r2SCAN, with independent particles run on SrNi5As3 in Cmcm, gap: HSE06 finished: thickness for an optical density of 3 at 193 nm = 67 nm, film's refractive index n at 193 nm = 1.98, film's extinction coefficient k at 193 nm = 1.57
r2SCAN, with independent particles run on Y4Si3 in I-43d, gap: HSE06 finished: thickness for an optical density of 3 at 193 nm = 50 nm, film's refractive index n at 193 nm = 1.68, film's extinction coefficient k at 193 nm = 2.13
PBEsol, with independent particles run on Sc5Rh in C2/m, gap: HSE06 finished: thickness for an optical density of 3 at 193 nm = 58 nm, film's refractive index n at 193 nm = 1.00, film's extinction coefficient k at 193 nm = 1.94
r2SCAN, with independent particles run on LaAg2Si2 in I4/mmm, gap: HSE06 finished: thickness for an optical density of 3 at 193 nm = 50 nm, film's refractive index n at 193 nm = 1.51, film's extinction coefficient k at 193 nm = 2.15
PBEsol, with independent particles run on HfRuGa in P-62m, gap: HSE06 finished: thickness for an optical density of 3 at 193 nm = 51 nm, film's refractive index n at 193 nm = 1.75, film's extinction coefficient k at 193 nm = 2.09
r2SCAN, with independent particles run on InZr3N2 in P63/mmc, gap: HSE06 finished: thickness for an optical density of 3 at 193 nm = 56 nm, film's refractive index n at 193 nm = 2.01, film's extinction coefficient k at 193 nm = 1.88
PBEsol, with independent particles run on Ca3Rh2Bi3 in Cmcm, gap: HSE06 finished: thickness for an optical density of 3 at 193 nm = 50 nm, film's refractive index n at 193 nm = 1.42, film's extinction coefficient k at 193 nm = 2.18
PBEsol, with independent particles run on Ti3V2Ge3 in P63/mcm, gap: HSE06 finished: thickness for an optical density of 3 at 193 nm = 41 nm, film's refractive index n at 193 nm = 2.27, film's extinction coefficient k at 193 nm = 2.52
r2SCAN, with independent particles run on Hf3ZrO in P-1, gap: HSE06 finished: thickness for an optical density of 3 at 193 nm = 58 nm, film's refractive index n at 193 nm = 1.52, film's extinction coefficient k at 193 nm = 1.86
r2SCAN+rVV10, with independent particles run on CaNb6Sn6 in P6/mmm, gap: HSE06 finished: thickness for an optical density of 3 at 193 nm = 42 nm, film's refractive index n at 193 nm = 1.42, film's extinction coefficient k at 193 nm = 2.59
r2SCAN, with independent particles run on LuFe4Al8 in I4/mmm, gap: HSE06 finished: thickness for an optical density of 3 at 193 nm = 41 nm, film's refractive index n at 193 nm = 1.34, film's extinction coefficient k at 193 nm = 2.67
r2SCAN, with independent particles run on ZrFe6Ge6 in P6/mmm, gap: HSE06 finished: thickness for an optical density of 3 at 193 nm = 43 nm, film's refractive index n at 193 nm = 1.74, film's extinction coefficient k at 193 nm = 2.49
r2SCAN, with independent particles run on AgRhTe4 in P2_1/c, gap: HSE06 finished: thickness for an optical density of 3 at 193 nm = 55 nm, film's refractive index n at 193 nm = 1.56, film's extinction coefficient k at 193 nm = 1.97
r2SCAN, with independent particles run on Ag3Au5 in Cmmm, gap: HSE06 finished: thickness for an optical density of 3 at 193 nm = 91 nm, film's refractive index n at 193 nm = 1.37, film's extinction coefficient k at 193 nm = 1.20
r2SCAN, with independent particles run on Y3RuAl3Si2 in P-62m, gap: HSE06 finished: thickness for an optical density of 3 at 193 nm = 48 nm, film's refractive index n at 193 nm = 1.37, film's extinction coefficient k at 193 nm = 2.26
r2SCAN, with independent particles run on Hf4GaN2 in Cmcm, gap: HSE06 finished: thickness for an optical density of 3 at 193 nm = 61 nm, film's refractive index n at 193 nm = 1.98, film's extinction coefficient k at 193 nm = 1.75
r2SCAN, with independent particles run on La2Zn3Ge6 in Cmcm, gap: HSE06 finished: thickness for an optical density of 3 at 193 nm = 47 nm, film's refractive index n at 193 nm = 0.99, film's extinction coefficient k at 193 nm = 2.37
r2SCAN+rVV10, with independent particles run on V6RhSi in Pm-3, gap: HSE06 finished: thickness for an optical density of 3 at 193 nm = 45 nm, film's refractive index n at 193 nm = 1.33, film's extinction coefficient k at 193 nm = 2.43
r2SCAN, with independent particles run on IrAl3 in P6_3/mmc, gap: HSE06 finished: thickness for an optical density of 3 at 193 nm = 36 nm, film's refractive index n at 193 nm = 2.43, film's extinction coefficient k at 193 nm = 2.82
r2SCAN, with independent particles run on V3Re in Fm-3m, gap: HSE06 finished: thickness for an optical density of 3 at 193 nm = 40 nm, film's refractive index n at 193 nm = 0.75, film's extinction coefficient k at 193 nm = 2.83
r2SCAN, with independent particles run on Mg2Rh3Al in Cmmm, gap: HSE06 finished: thickness for an optical density of 3 at 193 nm = 75 nm, film's refractive index n at 193 nm = 1.45, film's extinction coefficient k at 193 nm = 1.46
r2SCAN+rVV10 with the gap of HSE06, with independent particles run on InS in P6_3/mmc, gap: HSE06 finished: thickness for an optical density of 3 at 193 nm = 55 nm, film's refractive index n at 193 nm = 1.68, film's extinction coefficient k at 193 nm = 1.95
r2SCAN, with independent particles run on MnB4 in Pnnm, gap: HSE06 finished: thickness for an optical density of 3 at 193 nm = 52 nm, film's refractive index n at 193 nm = 2.15, film's extinction coefficient k at 193 nm = 2.01
r2SCAN, with independent particles run on MnCo3Si4 in R3, gap: HSE06 finished: thickness for an optical density of 3 at 193 nm = 42 nm, film's refractive index n at 193 nm = 2.88, film's extinction coefficient k at 193 nm = 2.39
r2SCAN, with independent particles run on V5GeB2 in I4/mcm, gap: HSE06 finished: thickness for an optical density of 3 at 193 nm = 52 nm, film's refractive index n at 193 nm = 1.61, film's extinction coefficient k at 193 nm = 2.07
r2SCAN+U with the gap of HSE06, with independent particles run on zircon-type GdVO4, gap: HSE06 finished: thickness for an optical density of 3 at 193 nm = 120 nm, film's refractive index n at 193 nm = 2.35, film's extinction coefficient k at 193 nm = 0.86
r2SCAN with the gap of HSE06, with independent particles run on layered perovskite Sr2TiO4, gap: HSE06 finished: thickness for an optical density of 3 at 193 nm = 128 nm, film's refractive index n at 193 nm = 2.09, film's extinction coefficient k at 193 nm = 0.82
r2SCAN, with independent particles run on Hf5C4N in Immm, gap: HSE06 finished: thickness for an optical density of 3 at 193 nm = 59 nm, film's refractive index n at 193 nm = 2.16, film's extinction coefficient k at 193 nm = 1.78
r2SCAN, with independent particles run on Ta2Os5SiB2 in P4/mbm, gap: HSE06 finished: thickness for an optical density of 3 at 193 nm = 41 nm, film's refractive index n at 193 nm = 2.24, film's extinction coefficient k at 193 nm = 2.51
PBEsol, with independent particles run on Ti3GaO in Pm-3m, gap: HSE06 finished: thickness for an optical density of 3 at 193 nm = 47 nm, film's refractive index n at 193 nm = 0.72, film's extinction coefficient k at 193 nm = 2.41
r2SCAN, with independent particles run on Hf6ON2 in P-31m, gap: HSE06 finished: thickness for an optical density of 3 at 193 nm = 61 nm, film's refractive index n at 193 nm = 2.08, film's extinction coefficient k at 193 nm = 1.72
r2SCAN+rVV10, with independent particles run on Cu2CdSnTe4 in I-42m, gap: own finished: thickness for an optical density of 3 at 193 nm = 51 nm, film's refractive index n at 193 nm = 1.48, film's extinction coefficient k at 193 nm = 2.14